First-principles data

| compound | symmetry | system | theory | remark | effective mass of electrons [m_0] |
|---|---|---|---|---|---|
| Bi3SbS3Te3 | Cm | - | PBE | - | 0.20 |
| Sn2HfN4 | P21/m | - | r²SCAN | - | 0.31 |
| Cd4Hg2SeS5 | P3m1 | - | PBEsol | doubtful: the gap is so narrow that the bands may be inverted | 0.04 |
| ordered Hf0.5Zr0.5SnS4 | C2/m | - | PW91 | - | 0.20 |
| Sn3ZnO4 | Pmm2 | - | LAK | - | 0.46 |
| ordered W0.75Mo0.25S2 | Cm | 2D sheet, 1-layer-thick film | LDA | - | 0.40 |
| HfSiO4 | Cmmm | - | RPBE | - | 0.52 |
| Zn5BeO6 | P31m | - | mBJ | - | 0.37 |
| ScLuSi2O7 | C2 | - | PBEsol | - | 2.03 |
| ordered In0.5Al0.5P | P3m1 | - | PBEsol | - | 0.35 |
| LuInAl2O6 | R3 | - | PBEsol | - | 0.35 |
| AlBiLaScO6 | R3 | - | LDA | - | 0.48 |
| SrCaHf2O4F4 | Pm | - | PBE | - | 1.77 |
| BN | P-6m2 | - | MS2 | - | 0.81 |
| Mg3Sn2SiN6 | P31m | - | SCAN | - | 0.14 |
| Sb2Ge3O9 | P63/m | - | r2SCAN+D3(BJ) | - | 1.05 |